Q: What does GGA-PBEsol give for a (11$\bar{2}$0) slab of FrPbCO$_3$F in No. 187 (slab thickness = 5.4 Å)?
A: The surface energy is 0.18 J/m^2.

Task: estimate the r²SCAN result for a neutral vacant titanium site in TiIrCo$_2$ in No. 123 (32-atom supercell).
Answer: average displacement of first-nearest-neighbor atoms away from the defect site -0.080 Å and maximum displacement of a host atom from its unrelaxed position 0.152 Å

Task: estimate the r²SCAN result for a neutral vacant magnesium site (site 1 of 2) in Mg$_2$Y$_3$ in No. 123 (40-atom supercell).
Answer: average displacement of first-nearest-neighbor atoms away from the defect site -0.046 Å and maximum displacement of a host atom from its unrelaxed position 0.084 Å

Q: What does GGA-PBEsol give for a neutral nitrogen interstitial defect in Nb$_7$Ir$_6$ in No. 166 (52-atom supercell)?
A: The density of states N(E) averaged over approximately E$_F$ ± 0.4 eV is 0.799 states/eV per atom.